First-principles data

r2SCAN predicts that Yb₂GaPO₆ (No. 87) has a net spin moment of 0.03 μB per atom.